Pb3SnS3Se (R3m)
functional: DFT (PBEsol)
elastic modulus C<sub>44</sub>: 50.61 GPa
VRH Poisson's ratio: 0.265
longitudinal sound speed in the polycrystalline material: 3.708 km/s
polycrystalline transverse sound velocity: 2.098 km/s
Debye temperature Θ<sub>D</sub> from the average sound velocity: 235.0 K

tetragonal Sr<sub>2</sub>Pt<sub>4</sub>Ga<sub>3</sub>Sn (P-4m2, tetragonal)
functional: hybrid DFT (HSE06)
DOS near E<sub>F</sub> (about ±0.4 eV): 0.379 states/eV per atom

trigonal Sr<sub>6</sub>Pt<sub>2</sub>Pd (P-31m, trigonal)
functional: hybrid DFT (HSE06)
remark: doubtful: it includes the strain energy of another functional's geometry
ΔE<sub>f</sub>: -0.61 eV per atom

monoclinic CaMnIrO<sub>4</sub> (P2/m, monoclinic)
functional: SevenNet-0 (machine-learned potential)
isotropic shear modulus μ (Hill approximation): 35.11 GPa
aggregate Young's modulus Y (VRH): 92.57 GPa
highest Gamma-point phonon wavenumber of the calculated cell: 474.9 1/cm
VRH Poisson's ratio: 0.318
longitudinal sound speed in the polycrystalline material: 4.655 km/s
polycrystalline transverse sound velocity: 2.403 km/s

tetragonal Ba<sub>3</sub>Hf<sub>2</sub>O<sub>7</sub> (I4/mmm, tetragonal), Lu replacing Hf (Lu<sub>Hf</sub>), 1 in 4
functional: SCAN
largest atomic spin magnetic moment: 0.204 μB

Cs2MnZnF6 (Fm-3m)
functional: DFT (PBEsol)
largest atomic spin magnetic moment: 4.375 μB

monoclinic GeSi<sub>13</sub>C<sub>2</sub> (Cm, monoclinic)
functional: vdW-DF-C09
DOS near E<sub>F</sub> (about ±0.4 eV): 0.111 states/eV per atom

cubic CaAg<sub>4</sub>Bi (F-43m, cubic)
functional: hybrid DFT (HSE06)
computed band gap: 0.00 eV

MgSn2 (P-62m), Au substituting for Mg, 1 in 12
functional: hybrid DFT (HSE06)
DOS near E<sub>F</sub> (about ±0.4 eV): 0.424 states/eV per atom

orthorhombic ZrPtSi<sub>2</sub>(001) surface (Cmcm, orthorhombic), 3.9 Å film
functional: DFT (r2SCAN)
DOS near E<sub>F</sub> (about ±0.2 eV): 0.503 states/eV per atom

orthorhombic Be<sub>3</sub>HgTe<sub>2</sub>S<sub>2</sub> (Cmm2, orthorhombic)
functional: DFT (PBEsol)
B<sub>0</sub>: 66 GPa

monoclinic HCrO<sub>2</sub> (Cc, monoclinic), neutral O monovacancy (V<sub>O</sub>) (site 1 of 2), 32-atom cell
functional: hybrid DFT (HSE06)
computed width of the largest electronic gap close to E<sub>F</sub>: 3.376 eV
computed energy gap between occupied and unoccupied states: 3.376 eV
total spin moment m<sub>s</sub> of the cell: 0.000 μB
largest atomic spin magnetic moment: 2.581 μB
measured: HCrO2 (phase not stated): optical gap 3.0 eV (n-type inner layer of passive film on Cr, pH 8.5 buffer, photocurrent spectroscopy)

trigonal GeSi<sub>5</sub>C<sub>5</sub>Sn (P3, trigonal)
functional: CAM-B3LYP
computed width of the largest electronic gap close to E<sub>F</sub>: 5.516 eV
computed energy gap between occupied and unoccupied states: 5.516 eV

monoclinic RhTeBr (C2/m, monoclinic), isolated sheet, 3 layers
functional: DFT-LDA
conduction band minimum below the vacuum level: 4.71 eV

monoclinic Sr<sub>3</sub>Au<sub>2</sub>In<sub>7</sub> (C2/m, monoclinic)
functional: DFT (r2SCAN)
a: 10.79 Å
length of lattice vector b: 6.242 Å
unit cell dimension c: 10.17 Å

orthorhombic BaCu<sub>2</sub>HfSe<sub>4</sub> (I222, orthorhombic)
functional: PET-OMat-S (machine-learned potential)
ΔE<sub>f</sub>: -0.99 eV per atom